Zn3BeTe4 (P-43m); DFT (r2SCAN); dE_g/dT near 300 K (fixed lattice, r2SCAN phonons): -0.345 meV/K